Calculated properties

We ran r²SCAN+rVV10 on NaSn$_{2}$IBr$_{4}$ in C2/m and found that its band centre from the valence band top (filled shells, Br 4p) is -2.52 eV.